DFT (r2SCAN) predicts that KLiMgTe2 (space group No. 156) has a static εr of 7.5.